{"formula": "monoclinic hafnium oxide", "sg": "P21/c", "case": "pair made of a substitutional tungsten impurity at the hafnium site and an oxygen vacancy (WHf–VO), on a 3-coordinated O (⟨O–Hf⟩ = 2.08 Å), M = 2 μB (q = +2) and 1 μB (q = +1), metastable structure at q = +2, +1", "xc": "DFT-HSE06", "remark": "the host also self-traps holes; such energies were too low in their lab check", "classical (Franck-Condon) emission energy for radiative hole capture at charge +1 [eV]": 2.39, "vertical photoionisation energy for hole release from charge state +2 [eV]": 4.37}